Calculated properties

formula	system	method	remark	result
a free-standing (100) film of 5 cation layers cut from non-polar orthorhombic (Pbcn) Hf0.5Zr0.5O2	indexed on a 4.9 × 5.7 × 5.2 Å cell, Hf and Zr in alternate planes, bare	LDA on r²SCAN+rVV10 geometries	not checked against measurements; it may have no barrier to the lower form; only metastable	surface energy per unit area (mean of both faces) 2.06 J/m^2; energy with respect to the bulk monoclinic (P21/c) phase 956.4 meV per cation; absolute vacuum-level difference between the two surfaces 0.00 eV
unsupported (111) nanosheet comprising 6 cationic layers of orthorhombic Pca21-HfO2	polarization along c, 1 OH⁻ adsorbed on the positive surface and 1 H⁺ on the negative surface per 45 Å² cell	r²SCAN on r²SCAN+rVV10 geometries	not checked against measurements	surface energy per unit area (mean of both faces, relative to the crystal and free H2O at 0 K) 1.06 J/m^2; relative energy (references: bulk monoclinic P21/c and free H2O, 0 K) 309.3 meV per cation; parent-crystal ΔE vs. bulk monoclinic (P21/c) 61.7 meV per cation; reaction energy relative to the bare film per pair of charges added to the surfaces, with uptake of H2O (negative if favorable) -2.680 eV
free-standing (112) slab of tetragonal (P42/nmc) ZrO2 with 10 cation layers	Miller indices referred to a 3.6 × 3.6 × 5.2 Å cell, clean surface	r²SCAN+rVV10	not checked against measurements; it may have no barrier to the lower form; only metastable	surface energy per unit area (mean of both faces) 1.91 J/m^2; energy with respect to the bulk monoclinic (P21/c) phase 501.2 meV per cation; ΔE above the lowest-energy configuration found for the same film 28 meV per cation; absolute vacuum-level difference between the two surfaces 0.00 eV